In5P2As3 [C2], (100) surface, 19.0 Å film / r2SCAN / ionization potential: 4.8 eV
Al4GaPAs4 [Cm, monoclinic], (0 1 0) face, film thickness 6.0 Å / PBEsol / ionization potential: 5.4 eV
Ga2SeS, 2D slab / PBEsol / ionization potential: 6.0 eV
BiSbSeTe2 [R-3m, rhombohedral], 2D slab, 2-layer slab / rVV10 / ionization potential: 5.2 eV
AlKFr2Cl6 [Fm-3m, cubic], (1 1 0) face, film thickness 7.5 Å / HSE06 / ionization potential: 7.1 eV
KTaO3 [R-3], (11-20) surface, 5.4 Å film / rev-vdW-DF2 / ionization potential: 6.0 eV
Sn2S3Te [C2/m, monoclinic], 2D slab, 2-layer slab / HSE06+D3 / ionization potential: 6.4 eV
CaF2 [Fm-3m, cubic], (3 1 1) face, film thickness 9.8 Å / r2SCAN / ionization potential: 7.8 eV; vs experimental value: CaF2 (Fm-3m): ionisation energy 11.96 eV (printed as work function, Fermi energy plus half the gap)
CmCl3 [P63/m], (0001) surface, 6.2 Å film / optPBE-vdW / ionization potential: 6.6 eV
InTaOBr4 [C2], sheet, 1 layer / HSE06 / ionization potential: 6.6 eV
CaFAt [P4/nmm, tetragonal], 2D slab, 1 ML / HSE06+D3 / ionization potential: 6.3 eV
HgC4N2H4Br2 [C2/m, monoclinic], (1 0 0) face, film thickness 17.9 Å / MS2 / ionization potential: 5.9 eV
BSe [R3m, rhombohedral], 2D slab, 1 ML / rVV10 / ionization potential: 5.7 eV
AlGaTe3 [Cc, monoclinic], (0 1 0) face, film thickness 6.3 Å / HLE17 / ionization potential: 6.3 eV
BiSrBaAt [R3m, rhombohedral], (11-20) face, film thickness 10.0 Å / sX-LDA / ionization potential: 3.8 eV
TlMoOCl4 [C2, monoclinic], 2D slab, 1 ML / r2SCAN+rVV10 / ionization potential: 6.5 eV
SbSeCl [P3m1, trigonal], 2D slab, 1 ML / r2SCAN+D3(BJ) (remark: doubtful) / ionization potential: 6.0 eV
Zn3Mg2S4Se [Cm, monoclinic], (0 1 0) face, film thickness 3.9 Å / r2SCAN / ionization potential: 6.5 eV
ZnBeS2 [Cm, monoclinic], (0 1 0) face, film thickness 7.2 Å / PBEsol / ionization potential: 6.3 eV
TlK2Br3 [Immm, orthorhombic], (0 1 0) face, film thickness 6.5 Å / PBEsol / ionization potential: 5.5 eV
SnPo [F-43m], (110) surface, 12.7 Å film / LDA / ionization potential: 4.7 eV
AgScSe2 [P212121, orthorhombic], (1 0 0) face, film thickness 9.9 Å / r2SCAN+D3(BJ) / ionization potential: 5.5 eV
Ba2SeTe [Pmmn, orthorhombic], (0 1 0) face, film thickness 10.2 Å / PBEsol / ionization potential: 4.2 eV
Rb2Te5 [C2/m, monoclinic], (1 1 0) face, film thickness 6.7 Å / rMS-RPBEl / ionization potential: 3.7 eV